Calculations on a Zn atom (bonded to 4 O; 2.47 Å from the defect) at interstitial H (charge -1; as a hydroxyl; nearest metals Zn at 2.5 Å, In at 2.7 Å, In at 2.8 Å, Ga at 2.9 Å and Zn at 2.9 Å) in amorphous InGaZnO_x (In/Ga/Zn molar ratio 2/2/1) with LAK on r2SCAN geometries (remark: such values missed their lab check; a learned potential made the glass; it may ionize in a larger cell; metals trap two of the electrons, and in HSE06 such forms are almost never as stable as charge +1; includes a lasting rearrangement of the glass) yield a quadrupole coupling C_Q of ⁶⁷Zn of -20.4 MHz. Calculations on pyridine adsorbed on β-Si3N4(0001) with 6.0 NH2 and 6.0 NH per nm² (molecularly adsorbed at 0.67 per nm²) with RPBE-D3//r2SCAN+rVV10 (remark: not checked against measurements) yield an adsorption energy (negative if bound) of -0.43 eV. With scalar-relativistic MP2, we obtain for a pair of neutral Y and Ag atoms in vacuum (spin treatment: unrestricted, state: lowest found) (remark: unlike r2SCAN's) a net number of unpaired spins (0.5 Å apart) of 2 and a net number of unpaired spins (1.8 Å apart) of 0.00. Calculations on P2_ads on molybdenum (321) with optB88-vdW//rev-vdW-DF2 (remark: the same calculation in rev-vdW-DF2 missed its lab check; some starts fell apart, so it may be short-lived) yield a formation energy (against PH3(g) and H2(g)) of -3.67 eV. Calculations on a C atom (bonded to 2 H, N and C) of intact adsorbed BuNH2 on Ru(0001), with a quarter layer of O in hcp hollows (2×2) (coverage 0.99 per nm²) with RPBE ΔSCF on r2SCAN+rVV10 geometries (remark: its lab check passed, but had no case like this) yield a core-level C 1s binding energy (from the Fermi level, calibrated to one measured line) of 285.64 eV. Calculations on gaseous SiMe2(NHMe)⁺ (singlet, cation of: dimethyl(methylamido)silicon) with ωB97X-D3(BJ) yield a Si-C distance (center to ligand) of 1.825 Å, a Si-N distance of 1.647 Å, a C-Si-C angle of 123 degrees, a smallest C-Si-N angle of 118 degrees and a largest C-Si-N angle of 119 degrees. Calculations on the decomposition of CH3C* into CH2C* and H* over the Mo/Si-terminated (110) facet of MoSi2 in its tetragonal phase with optB88-vdW//rev-vdW-DF2 (remark: not checked against measurements) yield a reaction energy (each species adsorbed separately) of 0.34 eV. Calculations on a pair of neutral O and Na atoms in vacuum (lowest-energy state found, zero impact parameter, as a function of c.m. collision energy) with scalar-relativistic MP2 (remark: not checked against measurements; less sure, as one determinant describes the pair poorly) yield a distance of closest approach (at 10 eV) of 1.174 Å. Calculations on an Co atom inserted into amorphous SiO2 (lowest-energy site per supercell, averaged over supercells) with DFT-r2SCAN (remark: not checked against measurements; a learned potential made the glass; charge or spin leaves the guest in some cells; inside a band) yield a transition level above valence band (+3/+2) of -1.15 eV. Calculations on the aqueous cleavage of the Si-O bond of Si(OSiH3)2(OH)-OSiH3 (a cluster model of SiO2) by HF with HCl (3 further explicit waters, etchant at 1 mol/L, its parts already together, associative path) with LC-ωPBE-D3(BJ)/SMD//B3LYP-D4 (remark: this method missed its lab check) yield a Gibbs energy of the reactant complex relative to the separated reactants (25 °C) of 25.5 kJ/mol, a Gibbs energy of the first transition state relative to the separated reactants (Si-F forms and 3 H transfers, 25 °C) of 68.0 kJ/mol, a Gibbs energy of the first intermediate relative to the separated reactants (adduct, 25 °C) of 38.7 kJ/mol, a Gibbs energy of the second intermediate relative to the separated reactants (adduct, 25 °C) of 46.9 kJ/mol, a Gibbs energy of the third intermediate relative to the separated reactants (adduct, 25 °C) of 45.0 kJ/mol and a Gibbs energy of the fourth transition state relative to the separated reactants (Si-O breaks, 25 °C) of 47.6 kJ/mol. With rev-vdW-DF2, we obtain for the reaction cyclo[C(CH2CH3)CH2CH2CH2CH2]* → cyclo[C(CH2CH3)CH2CH2CH2CH]* + H* on Si-terminated NiSi2(111) (remark: not checked against measurements) a reaction energy (each species adsorbed separately) of 0.34 eV. Calculations on Zr5Sb3Se (P6_3/mcm, hexagonal) (DFT-r2SCAN optimised crystal structure) with DFT-PBEsol yield a ballistic conductance per area (across the (0001) plane) of 0.479 ×10¹⁵ S/m², a ballistic conductance per area (across the (10-10) plane) of 0.324 ×10¹⁵ S/m², a ballistic conductance per area (across the (11-20) plane) of 0.328 ×10¹⁵ S/m² and a ballistic conductance per area (across the (10-11) plane) of 0.431 ×10¹⁵ S/m². Calculations on gaseous Si(nBu)Cl3 (name: butyltrichlorosilane) with B2GP-PLYP-D3(BJ)//ωB97X-D3(BJ) yield an adiabatic electron affinity of 0.25 eV. Calculations on one NO molecule in amorphous SiO2 (at one cell's bottleneck, in a ring of 9 Si and 9 O atoms, centred 2.25 Å from the nearest atom of the undisturbed glass, closest contact O to O 2.51 Å, at the transition state) with r2SCAN+rVV10 (remark: a learned potential made the glass; the search can miss sites where the gas takes an electron or reacts) yield a harmonic wavenumber of the guest with the glass held still (highest mode) of 1980 cm-1, a harmonic wavenumber of the guest with the glass held still (2nd highest mode) of 290 cm-1, a harmonic wavenumber of the guest with the glass held still (3rd highest mode) of 250 cm-1, a harmonic wavenumber of the guest with the glass held still (4th highest mode) of 140 cm-1 and a harmonic wavenumber of the guest with the glass held still (5th highest mode) of 100 cm-1. Calculations on interstitial H near the interface of SiO2 on Si0.75Ge0.25(110) strained to Si (0.6 Å into the Si0.75Ge0.25 from interface 2, bonded to 1 O at charge +1, bonded to 1 Si at charge -1) with HISS (remark: one site in one model; shallow levels aren't counted; its depth differs with its charge) yield a stable charge with the Fermi level at the VBM of Si0.75Ge0.25 of 1 e and a stable charge with the Fermi level at the CBM of Si0.75Ge0.25 of -1 e. Calculations on the aqueous oxidation of the Si-Si bond of Si(BH3⁻)(SiH3)(OH)-SiH3 (a cluster model of silicon with boron) by peracetic acid (3 further explicit waters, etchant at 1 mol/L, one-step oxidation) with ωB97M-V/SMD//B3LYP-D4 (remark: this method missed its lab check) yield an electronic energy of the reactant complex relative to the separated reactants of -45.8 kJ/mol, an electronic energy of the transition state relative to the separated reactants (2 Si-O bonds form, Si-Si breaks, O-O breaks and 5 H transfers) of 47.5 kJ/mol and an electronic energy of the product complex relative to the separated reactants of -577.3 kJ/mol. Calculations on Mo on Au's site at the top of the slip by 1/6[11-2] on (111) in Au (Fm-3m) with DFT-r2SCAN yield a magnetic moment of Mo (on the site nearest the fault plane) of 2.56 μB and a magnetic moment of Mo (far from the fault) of 2.43 μB. Calculations on the gas-phase reaction [Zn(NCO)2]2 → 2 Zn(NCO)2 with a collision-limit estimate on PBE0-D3(BJ) (remark: not checked against measurements) yield a log10 of an upper bound on the high-pressure rate constant in s⁻¹ (200 °C) of 6.3, a log10 of an upper bound on the high-pressure rate constant in s⁻¹ (300 °C) of 8.5 and a log10 of an upper bound on the high-pressure rate constant in s⁻¹ (400 °C) of 10.1. Calculations on the band of the bend of SiH bonded to three Si (6 modes per cell) at the reacting site after the step Si-H* + SiCl4 → Si-SiCl3* + HCl on Si(100)-(2×1):H with one H bonded to each Si of every dimer (computational cell 1.2 nm² in area) with r2SCAN+rVV10 (remark: the product may have lower forms) yield a harmonic wavenumber of the band's lowest mode of 604 cm-1 and a harmonic wavenumber of the band's highest mode of 640 cm-1. With r2SCAN+rVV10, we obtain for a 2-atom rhodium cluster supported on monolayer SnS2 in the 1T phase (adsorption only, no surface reaction) (remark: this method missed its lab check; rests on an intact structure that is metastable against reacting with the surface; the flat form isn't level) an energy of the heaped or upright form less the flat-lying form of 0.95 eV. Calculations on the N-transfer step from adsorbed N2O to the Ir(111) surface, N2O* → NO* + N* with RPBE//rev-vdW-DF2 (remark: the reactant is unbound in this method, so this means little) yield an activation barrier from the adsorbed reactant of 0.33 eV. Calculations on the gas-phase reaction GeMe(OH)3 → GeMe(OH)2 + OH with a collision-limit estimate on ωB97M-V//PBE0-D3(BJ) (remark: not checked against measurements) yield a log10 of an upper bound on the high-pressure rate constant in s⁻¹ (200 °C) of -30.1, a log10 of an upper bound on the high-pressure rate constant in s⁻¹ (300 °C) of -21.6 and a log10 of an upper bound on the high-pressure rate constant in s⁻¹ (400 °C) of -15.6. Calculations on gaseous MoO2(acac)2 (name: bis(acetylacetonato)dioxomolybdenum) with ωB97M-V without VV10//ωB97X-D3(BJ) yield a dipole moment of 6.89 D. With LAK on r2SCAN geometries, we obtain for an O atom (bonded to 4 Zn; 3.15 Å from the defect) at interstitial H (charge -1; as H on metal; nearest metals Zn at 1.7 Å, In at 1.9 Å, Ga at 2.9 Å, In at 3.1 Å and Ga at 3.5 Å) in InGaZnO4 quenched into the amorphous state at 270 K ps⁻¹ (remark: such values missed their lab check; a learned potential made the glass; usually not the lowest form at this charge; includes a lasting rearrangement of the glass) a quadrupole coupling C_Q of ¹⁷O of -1.58 MHz.